Task: estimate the DFT (r2SCAN) result for an O atom (bonded to 2 In and 2 Ga; 3.30 Å from the defect) at an O vacancy holding one H (charge +1; as H on metal; the missing O was bonded to 1 In, 1 Ga and 2 Zn; nearest metals Ga at 2.0 Å, Zn at 2.2 Å, Zn at 2.4 Å, In at 3.0 Å and Ga at 3.1 Å) in amorphous InGaZnO4 (remark: not checked against measurements; a learned potential made the glass; without the cell's charged background, about 0.2 eV higher per unit of positive charge; with the core hole its sign may differ).
Answer: initial-state O 1s binding-energy shift (relative to its element's mean in the defect-free film) 0.02 eV and initial-state O 1s binding-energy shift (relative to the same atom without the defect) 0.19 eV

Task: estimate the HSE06 on r2SCAN geometries result for Sb-doped SiGe (F-43m, 3.7×10²⁰ cm⁻³, 1.56% of Si sites substituted) (ordered alloy phase, periodic dopants in the neutral charge state, undoped r2SCAN lattice vectors, spin-orbit effects omitted) (remark: not checked against measurements).
Answer: number of free electrons per dopant 1 and calculated band gap of the undoped host 1.092 eV

Task: estimate the RPBE result for the bcc Mo(110) / 7.1 F atoms per nm² / bcc W(110) junction (stacking listed from the bottom, up to 0.3% strain, close-packed rows aligned) (remark: the same calculation in r2SCAN missed its lab check; an idealized interface).
Answer: work of separation (at the weakest cut) 1.52 J/m²

Task: estimate the r2SCAN+rVV10 result for an F atom (bonded to Si; accepting 2 H bonds from O; one of 4 alike) of intact adsorbed SiF4 on hydroxyl-covered (0001) face of alpha-Al2O3 bearing 15.3 bridged OH groups per square nanometre (adsorbate coverage of 0.73 per nm²) (remark: a bond of the surface opens).
Answer: bond length F-Si 1.68 Å, shortest hydrogen-bond length from H to its acceptor (accepted from O) 1.76 Å and height above the adsorbate-free surface's top heavy atom 2.1 Å